Calculations on the O-site N dopant in low-density a-InGaZnO4 (5.53 g/cc) (at an O site originally bonded to Ga at 1.90 Å, In at 2.25 Å, In at 2.25 Å, In at 2.32 Å) with DFT-HSE06 (remark: a learned potential made the glass; not checked against measurements, and a related check on crystals missed; the RPA puts such levels lower in energy; one site in one model) yield a transition level below conduction band (+1/-1) of 0.77 eV.